crystal & symmetry & system & functional & remark & result \\
\hline
lanthanum bismuth oxide (La₃BiO₃) & C2/m & S_O (site 3 of 3), 8.33% S doping & AM05 & - & calculated largest Eg near the Fermi energy 0.448 eV; calculated electronic gap between occupied and empty levels 0.448 eV \\
tantalum niobium molybdenum selenide (Ta₂NbMoSe₈) & Imm2 & Br_Se (site 4 of 4), substituted fraction x = 1/16 & MGGAC & doubtful: the cells may differ in a second way, such as a distortion that only some of them made, so their differences needn't come from the stated change & density of states within about 0.4 eV of the Fermi energy 0.465 states/eV per atom \\